DFT results

r²SCAN gives Cu2ZnSnSeS3 [P1, no. 1] (remark: signs depend on the cell's orientation) a piezoelectric strain coefficient (d31) of -0.8 pC/N, a piezoelectric strain coefficient (d32) of 0.6 pC/N, a piezoelectric strain coefficient (d33) of 0.0 pC/N, a piezoelectric strain coefficient (d34) of 0.0 pC/N, a piezoelectric strain coefficient (d35) of 0.0 pC/N and a piezoelectric strain coefficient (d36) of 3.9 pC/N.
r2SCAN+U and HSE06 predicts that MgFeTeO6 [P312] (remark: signs depend on the cell's orientation) has a piezoelectric strain coefficient (d14) of 3.5 pC/N and a piezoelectric strain coefficient (d22) of -3.1 pC/N.
r2SCAN+U and HSE06 gives MgV2O2F6 [P1, no. 1] (remark: signs depend on the cell's orientation) a piezoelectric strain coefficient (d11) of -3.9 pC/N, a piezoelectric strain coefficient (d12) of -2.4 pC/N, a piezoelectric strain coefficient (d13) of 1.2 pC/N, a piezoelectric strain coefficient (d14) of -8.2 pC/N, a piezoelectric strain coefficient (d15) of 2.7 pC/N and a piezoelectric strain coefficient (d16) of -2.3 pC/N.
r²SCAN predicts that ullmannite-type IrSbSe [P213, no. 198] (remark: signs depend on the cell's orientation) has a piezoelectric strain coefficient (d14) of -1.2 pC/N.
r²SCAN gives Ag3VS4 [Pmn21, no. 31] (remark: signs depend on the cell's orientation) a piezoelectric strain coefficient (d15) of 13.6 pC/N, a piezoelectric strain coefficient (d24) of 22.2 pC/N, a piezoelectric strain coefficient (d31) of 10.1 pC/N, a piezoelectric strain coefficient (d32) of 8.3 pC/N and a piezoelectric strain coefficient (d33) of -13.7 pC/N.
r²SCAN gives Ti3Pt4Sb4 [I-42m, no. 121] (remark: signs depend on the cell's orientation) a piezoelectric strain coefficient (d14) of -5.1 pC/N and a piezoelectric strain coefficient (d36) of -4.4 pC/N.
r2SCAN+rVV10 and r2SCAN gives GaSeS [P1, no. 1] (remark: signs depend on the cell's orientation) a piezoelectric strain coefficient (d21) of -2.5 pC/N, a piezoelectric strain coefficient (d22) of -15.0 pC/N, a piezoelectric strain coefficient (d23) of 2.8 pC/N, a piezoelectric strain coefficient (d24) of 3.5 pC/N, a piezoelectric strain coefficient (d25) of 1.7 pC/N and a piezoelectric strain coefficient (d26) of -15.7 pC/N.
r²SCAN gives Li2ZnSiO4 [Pmn21, no. 31] (remark: signs depend on the cell's orientation) a piezoelectric strain coefficient (d15) of 6.2 pC/N, a piezoelectric strain coefficient (d24) of 6.4 pC/N, a piezoelectric strain coefficient (d31) of 2.5 pC/N, a piezoelectric strain coefficient (d32) of 4.0 pC/N and a piezoelectric strain coefficient (d33) of -6.6 pC/N.
r²SCAN predicts that TlZnPO4 [P21] (remark: signs depend on the cell's orientation) has a piezoelectric strain coefficient (d34) of -2.4 pC/N and a piezoelectric strain coefficient (d36) of -0.4 pC/N.
r²SCAN gives Ti3SnO8 [P2, no. 3] (remark: signs depend on the cell's orientation) a piezoelectric strain coefficient (d14) of -4.2 pC/N, a piezoelectric strain coefficient (d16) of 22.9 pC/N, a piezoelectric strain coefficient (d21) of -1.1 pC/N, a piezoelectric strain coefficient (d22) of 3.7 pC/N, a piezoelectric strain coefficient (d23) of 1.1 pC/N and a piezoelectric strain coefficient (d25) of 0.3 pC/N.
r²SCAN predicts that zinc blende ZnO (remark: signs depend on the cell's orientation) has a piezoelectric strain coefficient (d14) of 12.8 pC/N.
r2SCAN+U and HSE06 predicts that NdFe3(BO3)4 [R32, no. 155] (remark: signs depend on the cell's orientation) has a piezoelectric strain coefficient (d11) of 11.6 pC/N and a piezoelectric strain coefficient (d14) of -19.7 pC/N.
r²SCAN gives Zn2GeSiN4 [I-42m] (remark: signs depend on the cell's orientation) a piezoelectric strain coefficient (d14) of -2.3 pC/N and a piezoelectric strain coefficient (d36) of -1.7 pC/N.
r2SCAN+rVV10 and r2SCAN gives chalcopyrite LiGaTe2 (remark: signs depend on the cell's orientation) a piezoelectric strain coefficient (d14) of -0.1 pC/N and a piezoelectric strain coefficient (d36) of 1.6 pC/N.
r2SCAN+rVV10 and r2SCAN predicts that CuSc5Te8 [F-43m, no. 216] (remark: signs depend on the cell's orientation) has a piezoelectric strain coefficient (d14) of 0.3 pC/N.
r²SCAN predicts that LuCuS2 [P3m1, no. 156] (remark: signs depend on the cell's orientation) has a piezoelectric strain coefficient (d15) of -6.7 pC/N, a piezoelectric strain coefficient (d22) of 2.4 pC/N, a piezoelectric strain coefficient (d31) of -0.4 pC/N and a piezoelectric strain coefficient (d33) of -0.4 pC/N.
r2SCAN+rVV10 and PBEsol+U gives MnGa2Te3S [P1, no. 1] (remark: signs depend on the cell's orientation) a piezoelectric strain coefficient (d31) of -0.5 pC/N, a piezoelectric strain coefficient (d32) of 0.7 pC/N, a piezoelectric strain coefficient (d33) of 0.4 pC/N, a piezoelectric strain coefficient (d34) of -1.1 pC/N, a piezoelectric strain coefficient (d35) of -0.7 pC/N and a piezoelectric strain coefficient (d36) of 3.2 pC/N.
r²SCAN gives SrCaAl2Si2N6 [P1, no. 1] (remark: signs depend on the cell's orientation) a piezoelectric strain coefficient (d11) of 0.8 pC/N, a piezoelectric strain coefficient (d12) of -1.1 pC/N, a piezoelectric strain coefficient (d13) of -0.8 pC/N, a piezoelectric strain coefficient (d14) of 0.7 pC/N, a piezoelectric strain coefficient (d15) of 1.7 pC/N and a piezoelectric strain coefficient (d16) of -0.2 pC/N.
r2SCAN+rVV10 and r2SCAN gives MgZn4Te5 [P3m1, no. 156] (remark: signs depend on the cell's orientation) a piezoelectric strain coefficient (d15) of -3.2 pC/N, a piezoelectric strain coefficient (d22) of 1.1 pC/N, a piezoelectric strain coefficient (d31) of -0.2 pC/N and a piezoelectric strain coefficient (d33) of -0.3 pC/N.
r2SCAN+rVV10 and r2SCAN gives KSmGeSe4 [P21] (remark: signs depend on the cell's orientation) a piezoelectric strain coefficient (d14) of 0.9 pC/N, a piezoelectric strain coefficient (d16) of -2.4 pC/N, a piezoelectric strain coefficient (d21) of 1.7 pC/N, a piezoelectric strain coefficient (d22) of 4.9 pC/N, a piezoelectric strain coefficient (d23) of -4.3 pC/N and a piezoelectric strain coefficient (d25) of 2.4 pC/N.
r²SCAN gives In3AlN4 [Cm, no. 8] (remark: signs depend on the cell's orientation) a piezoelectric strain coefficient (d31) of 3.9 pC/N, a piezoelectric strain coefficient (d32) of 0.3 pC/N, a piezoelectric strain coefficient (d33) of -4.1 pC/N and a piezoelectric strain coefficient (d35) of 1.8 pC/N.
r2SCAN and HSE06 predicts that SrRuTeO6 [P312, no. 149] (remark: signs depend on the cell's orientation) has a piezoelectric strain coefficient (d14) of -1.3 pC/N and a piezoelectric strain coefficient (d22) of -1.3 pC/N.
r²SCAN predicts that Zn3P2S8 [P-4n2, no. 118] (remark: signs depend on the cell's orientation) has a piezoelectric strain coefficient (d15) of 0.0 pC/N and a piezoelectric strain coefficient (d31) of -0.1 pC/N.
r2SCAN+U and HSE06 predicts that helvine (Be3Mn4Si3O12S) (remark: signs depend on the cell's orientation) has a piezoelectric strain coefficient (d14) of 3.1 pC/N.